{"compound": "AlZn2Ca5", "space_group": "#69", "system": "neutral Al_Zn, 32-atom simulation cell, with respect to the elemental phases", "method": "DFT (LDA)", "remark": "doubtful: it includes the strain energy of another functional's geometry", "formation energy E_f [eV]": 0.02}
{"compound": "Rh6CaGe3Sb", "space_group": "#187", "system": "neutral B_i, 33-atom simulation cell, with respect to the elemental phases", "method": "mBEEF", "remark": "doubtful: it includes the strain energy of another functional's geometry", "formation energy E_f [eV]": 1.14}
{"compound": "AgPtSc", "space_group": "#129", "system": "neutral V_Sc, 24-atom simulation cell, with respect to the elemental phases", "method": "MACE-MPA-0 (machine-learned potential)", "formation energy E_f [eV]": 3.86}
{"compound": "NiPd9Ta2", "space_group": "#123", "system": "neutral Ni_Ta, 48-atom simulation cell, with respect to the elemental phases", "method": "r2SCAN+rVV10", "remark": "doubtful: it includes the strain energy of another functional's geometry", "formation energy E_f [eV]": 1.77}